First-principles data

amorphous InGaZnO4, O atom (bonded to 3 In and 1 Zn; 3.17 Å from the defect) at an O vacancy (charge 0; the missing O was bonded to 1 In and 2 Ga; nearest metals Ga at 1.9 Å, In at 2.2 Å, Ga at 3.0 Å, In at 3.0 Å and Zn at 3.5 Å) by HSE06 on r²SCAN geometries (remark: such values missed their lab check; a learned potential made the glass; includes a lasting rearrangement of the glass) -> ¹⁷O NMR quadrupolar coupling parameter C_Q -2.39 MHz